Calculated properties

Formula	Functional	Remark	Result
the reaction Al(CH3)(Cp)* → Al(CH3)* + (Cp)* on Al/Ir-terminated IrAl(110)	rev-vdW-DF2	-	r(Al···C) of the scissile bond in the transition structure 2.69 angstrom; ν_imag of the transition state (magnitude, slab frozen) 175 cm^-1; net QTAIM charge on the adsorbate in the transition state 0.71 e; ZPE correction to Ea,fwd -0.02 eV
reaction Al(CH3CH(CH2)CH3)(Cp)* → Al(Cp)* + CH3CH(CH2)CH3* on Al-terminated θ-CuAl2(001)	rev-vdW-DF2	the path may not begin at the reactant's pose	r(Al···C) of the scissile bond in the transition structure 2.52 angstrom; ν_imag of the transition state (magnitude, slab frozen) 51 cm^-1; ZPE correction to Ea,fwd 0.02 eV